Formula, Space group, Case, Theory, Remark, Result
CaTa2O(P4O13)(P2O7), #12, "substitutional nitrogen impurity at the oxygen site, site 8j at 0.09 0.38 0.97", HSE06, -, transition level above valence band (+1/0) 0.91 eV; transition level below conduction band (+1/0) 3.90 eV; transition level above valence band (0/-1) 1.70 eV; transition level below conduction band (0/-1) 3.12 eV
AlTaO4, #60, substitutional thulium impurity at the tantalum site, HSE06, further charges may be stable; 4f levels left out, transition level above valence band (-1/-2) 0.96 eV; transition level below conduction band (-1/-2) 4.00 eV
rutile TiO2, #136, vacant oxygen site, r2SCAN with HSE06 band edges, further charges may be stable, transition level above valence band (+2/+1) 3.16 eV; transition level below conduction band (+2/+1) 0.22 eV
Ca6SnO8, #225, "vacant oxygen site, site 24e at 0.22 0 0", r2SCAN with HSE06 band edges, further charges may be stable, transition level above valence band (+2/+1) 2.46 eV; transition level below conduction band (+2/+1) 2.45 eV; transition level above valence band (+1/0) 2.92 eV; transition level below conduction band (+1/0) 1.98 eV
wurtzite GaN, -, substitutional arsenic impurity at the nitrogen site paired with a substitutional manganese impurity at the gallium site, HSE06, -, transition level above valence band (+2/+1) 0.44 eV; transition level below conduction band (+2/+1) 2.75 eV; transition level above valence band (+1/0) 1.10 eV; transition level below conduction band (+1/0) 2.10 eV; transition level above valence band (0/-1) 2.48 eV; transition level below conduction band (0/-1) 0.71 eV
NaSn2(PO4)3, #167, "substitutional nitrogen impurity at the oxygen site, site 36f at 0.02 0.21 0.19", r2SCAN with HSE06 band edges, -, transition level above valence band (+1/0) 1.14 eV; transition level below conduction band (+1/0) 4.22 eV; transition level above valence band (0/-1) 2.71 eV; transition level below conduction band (0/-1) 2.65 eV
tilasite (CaMg(AsO4)F), -, vacant fluorine site, HSE06, -, transition level above valence band (+1/-1) 4.23 eV; transition level below conduction band (+1/-1) 2.09 eV
Li3P7, #19, "substitutional oxygen impurity at the phosphorus site, site 4a at 0.03 0.93 0.23", r2SCAN with HSE06 band edges, -, transition level above valence band (+1/0) 0.97 eV; transition level below conduction band (+1/0) 1.57 eV; transition level above valence band (0/-1) 1.00 eV; transition level below conduction band (0/-1) 1.54 eV
ordered SrSe0.75S0.25, #123, "substitutional chromium impurity at the strontium site, site 2h at 0.5 0.5 0.25", r2SCAN+rVV10 with HSE06 band edges, -, transition level above valence band (+1/0) 1.34 eV; transition level below conduction band (+1/0) 1.76 eV; transition level above valence band (0/-1) 2.37 eV; transition level below conduction band (0/-1) 0.73 eV
InGaZnO4, #10, "substitutional tungsten impurity at the indium site, an ordered alloy", HSE06, W_In(+3) may not be converged, transition level above valence band (+3/+2) 2.03 eV; transition level below conduction band (+3/+2) 0.95 eV
La3CuGeS7, #173, vacant germanium site, HSE06, -, transition level above valence band (0/-2) 1.44 eV; transition level below conduction band (0/-2) 1.26 eV; transition level above valence band (-2/-4) 1.90 eV; transition level below conduction band (-2/-4) 0.81 eV
Cs3Tb2DyS6, #12, hydrogen interstitial, HSE06, 4f levels left out, transition level above valence band (+1/-1) 2.09 eV; transition level below conduction band (+1/-1) 0.90 eV